{"compound": "ZrTi4Be2N2", "space_group": "I4/mmm", "method": "r2SCAN", "bulk modulus [GPa]": 163}
{"compound": "Mn2RbI3Br2", "space_group": "C2, #5", "method": "r2SCAN", "volume [Å³/atom]": 41.0}